Simulation summary

* polar orthorhombic (Pca21) Hf0.5Zr0.5O2 with La on 6.25% of the cation sites, Ge on 3.12% of the cation sites and compensating vacancies on 1.56% of the O sites, stress-free, one quasi-random Zr15Hf14La2GeO63 cell: PBEsol (remark: not checked against measurements) calculated band-gap energy (counting any defect levels) 3.17 eV